Computed values

Calculations on CsCo2As2 [I4/mmm] (compare: mixture) with DFT-PBE yield a PBE-optimized volume of 21.99 Å³ per atom and a GGA-PBE formation energy E_form of -0.390 eV per atom.

Calculations on RbFe3Ni2As2 [R-3m] with DFT-r2SCAN yield a cell volume per atom of 17 Å³ per atom.